Task: estimate the r2SCAN meta-GGA result for the (131) surface of Pd13Ge2 in P-1.
Answer: vacuum work function 4.97 eV

Q: What does HSE06, on the structure from r²SCAN+U give for cubic Li₄CoF₇ in F4̄3m, cubic?
A: The ε_inf is 1.98.

Task: estimate the r²SCAN+rVV10 result for orthorhombic Cs₂TeOF₄ in Cmcm, orthorhombic.
Answer: net magnetic moment μ 0.00 μ_B/atom

Task: estimate the HSE06 hybrid DFT result for LiGdTe2 in P3m1.
Answer: calculated band-gap energy 1.78 eV

Q: What does r2SCAN meta-GGA give for monoclinic Pb₂MgUO₆(001) in P2₁/c, monoclinic?
A: The valence band maximum below the vacuum level is 5.48 eV.

Q: What does r2SCAN meta-GGA give for trigonal K₃Tl(TeO₃)₂ in P3̄, trigonal?
A: The bulk modulus is 27 GPa.

Q: What does HSE06 with spin-orbit coupling give for GeAs2Se4 in R-3m?
A: The signed inversion gap at the HSE06 level (positive if normal, negative if inverted) is 0.52 eV, the HSE06+SOC band gap is 0.52 eV and the HSE06 topologically non-trivial gap is 0.00 eV.

Task: estimate the r²SCAN+rVV10 result for orthorhombic SrLa₃Te₄ in Cmmm, orthorhombic.
Answer: hyperbolic bandwidth 0.00 eV, C* (CIE L*C*h) 23, CIE L* 42, a* 22, color coordinate b* -6 and smallest principal value of ħω_p 3.67 eV

Q: What does r2SCAN meta-GGA give for tetragonal Ti₃SiO₈ in I4̄2m, tetragonal?
A: The ρ_calc is 4.48 g/cm^3, the formation energy with respect to competing phases is 133 meV/atom and the cohesive energy Ec is 6.57 eV/atom.

Q: What does r2SCAN meta-GGA give for Y2FeCo2 in Immm?
A: The V/N is 18.1 Å³ per atom.

Q: What does r²SCAN+rVV10 give for tetragonal ordered Mg₀.₇₅Zn₀.₂₅O in I4/mmm, tetragonal?
A: The net magnetic moment μ is 0.00 μ_B/atom.

Q: What does isotropic Eliashberg theory in PBEsol, with spin-orbit coupling give for NiAs-type scandium monotelluride?
A: The isotropic Eliashberg Tc with SOC is 0.1 K.